{"compound": "Sn3HgPb2S6", "space_group": "P-31m", "method": "DFT-HSE06", "remark": "doubtful: the cell and its end members may not have kept one structure", "mixing energy relative to SnHgS2 and SnPbS2 in the P-3m1 structure [meV atom⁻¹]": 66.28}